At the DFT-PBEsol level, a single Rh adatom at an Cu-substituted A-type step of Rh(111), with every second edge atom replaced by Cu (remark: the added element's arrangement is assumed) shows an energy at the lower step edge relative to the terrace of -1.157 eV.
At the HISS level, an O vacancy holding one H in amorphous In-Zn oxide (In:Zn = 1:3) (mean over sites, Fermi level at the conduction band minimum, against ½O2 and ½H2) (remark: a learned potential made the glass; not checked against measurements) shows an E_form, charge state +1 of 3.45 eV.
At the HSE06-D3(BJ)//r2SCAN+rVV10 level, an inhibitor layer of ethanol (bound by EtOH + OH* → C2H5O* + H2O) on amorphous MoO3 slab with a surface OH density of 4.1 per nm², modeling the native oxide on molybdenum (1.46 nm² supercell) (remark: r2SCAN+rVV10 missed its lab check on layers' densities and losses; one patch of a glass that a learned potential made) shows a coverage-dependent reaction energy per added molecule (0 to 0.7 molecules per nm²) of -0.39 eV, a coverage-dependent reaction energy per added molecule (0.7 to 1.4 molecules per nm²) of -0.19 eV, a coverage-dependent reaction energy per added molecule (1.4 to 2 molecules per nm²) of -0.05 eV, a coverage-dependent reaction energy per added molecule (2 to 2.7 molecules per nm²) of 0.14 eV, a coverage-dependent reaction energy per added molecule (2.7 to 3.4 molecules per nm²) of 0.10 eV and a coverage-dependent reaction energy per added molecule (3.4 to 4.1 molecules per nm²) of 0.64 eV.
At the LAK on r2SCAN geometries level, an O atom (bonded to 1 In, 1 Ga and 2 Zn; to 1 Ga and 2 Zn without the defect; 3.55 Å from the defect) at an O vacancy (charge +2; the missing O was bonded to 1 Ga and 3 Zn; nearest metals Zn at 2.1 Å, Zn at 2.1 Å, Ga at 2.1 Å, Zn at 2.3 Å and Ga at 3.1 Å) in amorphous InGaZnO4 (a-InGaZnO4) (remark: such values missed their lab check; a learned potential made the glass; the sign means little, as η is near 1) shows a ¹⁷O quadrupole coupling C_Q (eQV_zz/h) of 1.67 MHz.
At the rev-vdW-DF2 level, the band of the Si-N stretch of NH2 bonded to Si (mixed with the motion of the slab's own bonds; one mode per cell) at the reacting site after the step N-H* + HfCp(NMe2)3 → N-Hf(C5H5)(NMe2)2* + HNMe2 on β-Si3N4(0001) surface terminated with 6.0 NH2 and 6.0 NH per nm² (cell area 1.5 nm²) (remark: not checked against measurements; the product may have lower forms) shows an integrated IR absorption intensity per cell, polarised along the surface normal of 0.0 km/mol.
According to DFT (r2SCAN), t-phase ZrO2 (P42/nmc) with 6.25% Sr (cation-site basis) and 3.12% compensating O vacancies (O-site basis) (zero stress, one Zr30Sr2O62 special quasirandom structure (SQS)) (remark: the same calculation in r2SCAN+rVV10 missed its lab check) has an energy relative to the polar orthorhombic Pca2_1 phase of -7.7 meV per formula unit.
According to a collision-limit estimate on ωB97M(2)//PBE0-D3(BJ), the gas-phase reaction SnMe3F → SnMe2F + Me (remark: not checked against measurements) has a log10 of the upper limit to the high-pressure-limit rate constant (s⁻¹) at 200 °C of -14.2, a log10 of the upper limit to the high-pressure-limit rate constant (s⁻¹) at 300 °C of -8.5 and a log10 of the upper limit to the high-pressure-limit rate constant (s⁻¹) at 400 °C of -4.4.
According to hybrid DFT (HSE06), interstitial P in PZT 50/50 in R3m has a nearest-neighbour P–O distance, charge state +5 of 1.62 angstrom and a nearest-neighbour P–O distance, charge state +3 of 1.57 angstrom.
At the DFT (r2SCAN) level, a free-standing 0.61 nm diameter [111] nanowire of W in Im-3m (5 atoms per repeat, 300 K, current along the wire) (remark: not checked against measurements; another spin state competes) shows a conductance in the ballistic limit of 6.49 G₀, a ballistic electrical conductance divided by cross-section area of 1.73 ×10¹⁵ S/m², a (G_bal/A)/(G_bal/A)_bulk of 2.07 and a ratio of electrical conductivity to that of the bulk for a common constant relaxation time of 1.23.
At the rev-vdW-DF2 level, Nb at the Mo site of a free-standing 2H-phase Janus MoSSe monolayer (remark: not checked against measurements) shows a charge-neutral formation energy with respect to bcc niobium and bcc molybdenum of -0.29 eV.
At the r2SCAN+rVV10 level, the Ta(110)/wz-GaN(0001)/Ta(110) heterostructure under short-circuit conditions (8 cation planes thick, bcc Ta strained to fit the film, single domain, planes counted from the interface that the polarization points away from) (remark: not checked against measurements; an interface reacted) shows a mean cation Bader charge q_Bader in cation plane 7 of 1.40 e and a mean cation Bader charge q_Bader in cation plane 8 of 0.42 e.
At the optB88-vdW//rev-vdW-DF2 level, the surface reaction CCH2CH2CCCHCHC_ads → CCH2CH2C_ads + CCHCHC_ads over Ru(0001) (remark: the same calculation in rev-vdW-DF2 missed its lab check) shows an activation energy from the adsorbed reactant of 0.75 eV.
According to ωB97X-D3(BJ), the gas-phase abstraction SiHCl3 + SiCl3 → SiHCl2 + SiCl4 has a S(TS) − S(separated reactants) at 298 K and 1 bar on the doublet spin surface of -140.9 J/(mol K) and a vibrational zero-point component of Δ‡H on the doublet PES referenced to the separated reactants of -2.5 kJ mol⁻¹.
At the r2SCAN-D4/SMD//B3LYP-D4 level, the cleavage of the Si–N bond of the silicon nitride cluster model Si(NH2)3-NH2 by HF in aqueous solution (1 M etchant, 3 more waters treated explicitly, associative channel, distinct from the lowest-lying path found) (remark: this method missed its lab check; ωB97M-V's Si-N barriers are far below those from measured etch rates) shows an overall free-energy barrier ΔG‡ (25 °C, largest climb from the reactants or any earlier minimum) of 20.8 kJ mol⁻¹.
According to transition-state theory on rev-vdW-DF2//r2SCAN+rVV10, the reaction HfCp(OMe)3 → C8H13HfO3* + H* (by C-H scission; HfCp(OMe)3 = (cyclopentadienyl)trimethoxohafnium) on clean (111) surface of copper (10 Pa gas pressure, 0.88 nm² cell) (remark: this method missed its lab check on sticking probabilities; assumes that the H is carried off; crowded by its periodic images; with estimated vibrations) has a log10 of the net rate per site in s⁻¹ at 150 °C, for this reaction in the absence of competing ones of -8.8, a log10 of the net rate per site in s⁻¹ at 250 °C, for this reaction in the absence of competing ones of -7.9, a log10 of the net rate per site in s⁻¹ at 350 °C, for this reaction in the absence of competing ones of -7.3 and a log10 of the net rate per site in s⁻¹ at 450 °C, for this reaction in the absence of competing ones of -6.8.
According to HSE06+rVV10 on r2SCAN+rVV10 geometries, one cadmium atom on an unsupported 1H-WS2 monolayer with a pair of sulfur vacancies stacked directly above one another in the two faces (as adsorbed, periodic sheet model with 79 atoms) has an absolute HOMO level on the vacuum scale, atom side of -5.68 eV and a LUMO energy relative to the vacuum level on the atom's side of -4.39 eV.
At the ωB97X-D3(BJ) level, the gas-phase oxidative addition IrCp(CO) + SiH2Cl2 → Ir(SiH2Cl)CpCl(CO) shows a ΔS‡(298 K, 1 bar) from separated reactants on the triplet surface of -180.0 J/(mol K) and a zero-point energy contribution to the activation enthalpy relative to the separated reactants on the triplet pathway of 0.8 kJ mol⁻¹.
At the RPBE + transition-state theory with r2SCAN vibrations level, a vacancy on the Al sublattice in Al3Hf in I4/mmm (tetragonal D0_22-ordered, space group I4/mmm (No. 139)) (remark: the same calculation in r2SCAN missed its lab check on diffusion in compounds) shows a lg D of the migrating defect in the [001] direction (c axis), D in cm² s⁻¹, 300 °C of -10.6.
According to ωB97M-V//ωB97X-D3(BJ), the gas-phase dissociation SiMe3⁺ → SiMe2⁺ + CH3 (remark: not checked against measurements) has a 0 K dissociation energy of 4.27 eV.
According to r2SCAN+rVV10, the removal of one surface atom as ZrBr4(g) on initially clean monoclinic ZrO2(-111) with 6.8 HBr per nm² adsorbed (1.33 nm² surface cell) (remark: not checked against measurements; a rebuilt layer, which a real surface needn't reach; an upper bound) has a lowest removal energy found among the sites, with any ligands supplied by the surface of 4.60 eV.
At the r2SCAN+rVV10 level, the reaction Ga* + 3 F* + 2 Al(CH3)3(g) → GaF(CH3)2(g) + 2 AlF(CH3)2(g) at the added Ga atom (originally bonded to 6 F) on GaF3(01-12) plus one GaF3 unit (2.01 nm² surface cell) (remark: this method missed its lab check on which materials etch) shows a total reaction energy per atom removed of 0.28 eV.
At the HSE06 on r2SCAN geometries level, a Zn atom (bonded to 4 O; 2.57 Å from the defect) at interstitial H (charge +1; as a hydroxyl; nearest metals Ga at 2.5 Å, Zn at 2.6 Å, Zn at 2.6 Å, Ga at 2.7 Å and In at 2.7 Å) in amorphous In-Ga-Zn oxide (In:Ga:Zn = 1:1:2) (remark: such values missed their lab check; a learned potential made the glass; the sign means little, as η is near 1) shows a ⁶⁷Zn C_Q of 12.7 MHz.
According to transition-state theory on HSE06-D3(BJ)//r2SCAN+rVV10, the reaction O-H* + HfCl4 → O-HfCl3* + HCl at a full inhibitor layer of acetylacetone (enol) (bound by Hacac + OH* → C5H7O2* + H2O; 3.6 per nm²) on amorphous Al2O3 surface with an OH density of 7.2 nm⁻² (10 Pa gas pressure, 1.11 nm² cell) (remark: not checked against measurements; one patch of a glass that a learned potential made; the slab has a lower form; with estimated vibrations) has a log10 of the net rate per site in s⁻¹ at 150 °C, for this reaction in the absence of competing ones of -15.4, a log10 of the net rate per site in s⁻¹ at 250 °C, for this reaction in the absence of competing ones of -9.9 and a log10 of the net rate per site in s⁻¹ at 350 °C, for this reaction in the absence of competing ones of -6.5.
According to r2SCAN+rVV10, one bismuth atom on an unsupported 1H-MoTe2 monolayer with a pair of tellurium vacancies stacked directly above one another in the two faces (at its adsorption site) has a Bader charge of Bi of 0.06 e, a Hirshfeld atomic spin moment, Bi of 0.18 μ_B, a total magnetization of 1 μ_B and a minimum Bi–Mo separation of 2.83 angstrom.
At the DFT (r2SCAN) level, zinc and silicon co-doped zinc blende GaN, 12.5 at.% Zn and 12.5 at.% Si on the cation sublattice (zero stress, one Ga36Zn6Si6N48 special quasirandom structure (SQS)) (remark: not checked against measurements) shows a lattice parameter a of 4.465 angstrom.
At the HISS level, substitutional N at the O site in a-InGaZnO with In:Ga:Zn = 4:1:1 (O site, original bond lengths 2.02 Å (Zn) and 2.16, 2.16, 2.39 Å (In)) (remark: a learned potential made the glass; not checked against measurements, and a related check on crystals missed; a single hole may be bound too weakly; one site in one model) shows an effective Hubbard correlation energy U of the defect of 0.33 eV.
At the transition-state theory on rev-vdW-DF2//r2SCAN+rVV10 level, the reaction N-H* + MoO2Cl2 → N-MoO2Cl* + HCl (first ligand exchange) on TiN(111), with a full layer of NH in the places of the next N (0.93 nm² surface cell) (remark: r2SCAN+rVV10 missed its lab check on barriers; a lower path may exist; other bonds change too; the path was followed in a higher electronic state) shows a log10(rate/s⁻¹) per free site from the gas at 1 Torr, 200 °C of -1.7, a log10(rate/s⁻¹) per free site from the gas at 1 Torr, 300 °C of -1.3, a log10(rate/s⁻¹) per free site from the gas at 1 Torr, 400 °C of -1.0, a lg(k/s⁻¹), adsorbed state → TS, at 100 °C of -2.4, a lg(k/s⁻¹), adsorbed state → TS, at 200 °C of 0.5 and a lg(k/s⁻¹), adsorbed state → TS, at 300 °C of 2.4.
According to ωB97M-V//ωB97X-D3(BJ), the loss of H⁻ from GaH(NH2) on gas-phase electron attachment to leave neutral Ga(NH2) (remark: not checked against measurements) has a thermochemical threshold Eth(0 K) of 0.48 eV.
According to HISS, a V_O defect in the vicinity of the polar-face 4H-SiC/nitrided SiO2 interface (5.4 Å into the amorphous SiO2 from interface 2, the C face, (000-1), of 4H-SiC against nitrided SiO2, at a site bonded to 2 Si, Fermi level at the VBM of 4H-SiC, against O2 molecules) (remark: one site in one model; a lower state of another sort isn't counted; not converged with the cell's size; not checked against measurements) has an E_form(q = +2) of 4.07 eV.
At the r2SCAN on HSE06 geometries level, Co at the Ga position in beta-gallium(III) oxide in C2/m (charge -1, spin 3/2, on the Ga site with 6 O at a mean 2.00 Å, about Cs symmetry, nucleus: Ga with 6 O at 1.89 to 2.12 Å, 3.02 Å from the atom with the most spin, mean of 2 alike) shows a nuclear quadrupole coupling constant (NQCC) of gallium-69 of -7.06 MHz and a Voronoi spin population of the atom of -0.001 electrons.
According to r2SCAN+SOC + Boltzmann transport with a constant mean free path, CaCu2Ge2 in I4/mmm (r2SCAN-optimized geometry) (remark: the same calculation in r2SCAN missed its lab check) has a 295 K ordinary Hall coeff. (low field, B along a, − for electrons, + for holes) of 1.48 ×10⁻¹⁰ m³/C, an initial slope dρ_H/dB of the ordinary Hall resistivity at 295 K for B ∥ c (negative if electron-like) of 0.037 ×10⁻¹⁰ m³/C and a direction-averaged ordinary low-field Hall coefficient RH at 295 K (negative for electrons) of 0.999 ×10⁻¹⁰ m³/C.
According to hybrid DFT (HSE06), interstitial N in magnesia in Fm-3m (remark: a lower state may be missing; the guest may have taken a host atom's site; a charge may not be stable; a further charge may be stable; this method missed its lab check) has a lowest thermodynamically stable charge state of -3 e.